BeCd3S4 [P-43m] by r²SCAN => mean Bader charge (Cd) 0.92 e, mean Bader charge (Be) 1.68 e, mean Bader charge (S) -1.11 e
FeCa2SbO6 [P21/m] by r²SCAN+U => sizes of spin moments (with spin-orbit coupling, Fe) 3.96 μB
Ga2Ta5Si [I4/mcm] by r²SCAN => formation energy -0.44 eV/atom
AmCrO4 [I41/amd] by r²SCAN+U => magnetic moment 1.17 μB/atom
PbCo2H3P3O9 [Cm] by r²SCAN+U => hole mass (along b) 5.1 m_e
CaAs [P-62m] by r²SCAN+rVV10 => elastic constant (C11) 96.7 GPa, elastic constant (C12) 36.6 GPa, elastic constant (C13) 23.2 GPa, elastic constant (C33) 107 GPa, elastic constant (C44) 32.6 GPa
Ca2ThNpN4 [P2/m] by r²SCAN => magnetic moment 0.00 μB/atom
InY6P2S3 [C2/m] by r²SCAN => plasma frequency 3.16 eV, rms Fermi velocity 5.62 ×10⁵ m/s, resistivity times mean free path 28.7 ×10⁻¹⁶ Ω m², lowest plasma frequency 2.90 eV, highest plasma frequency 3.34 eV, resistivity times mean free path along best axis 25.0 ×10⁻¹⁶ Ω m²
MgB4O7 [Cmcm] by r²SCAN shifted to the HSE06 gap => refractive index at long wavelengths 1.67, electronic permittivity 2.79, refractive index at 589 nm 1.68, birefringence at long wavelengths 0.017, birefringence at 589 nm 0.018, Abbe number 110
Y3Zn2Al9 [Immm] by r²SCAN => elastic constant (C11) 152 GPa, elastic constant (C12) 56.8 GPa, elastic constant (C13) 42.0 GPa, elastic constant (C22) 134 GPa, elastic constant (C23) 60.9 GPa, elastic constant (C33) 135 GPa
LaKS2 [R-3m] by r²SCAN+rVV10 shifted to the HSE06 gap => onset of direct absorption at 1 per μm 3.78 eV, computed onset above band gap 0.30 eV, onset of direct absorption at 10 per μm 3.88 eV, direct absorption at 589 nm 0.00 per μm, efficiency of an ideal solar cell 0.5 μm thick by direct absorption 0.3 %
NiCo2Cr [R-3m] by r²SCAN => electrons per atom (filled shells, Cr 3d) 5.0, band centre from the Fermi level (filled shells, Cr 3d) -2.76 eV, electrons per atom (filled shells, Co 3d) 7.8, band centre from the Fermi level (filled shells, Co 3d) -2.80 eV, electrons per atom (filled shells, Ni 3d) 8.8, band centre from the Fermi level (filled shells, Ni 3d) -2.26 eV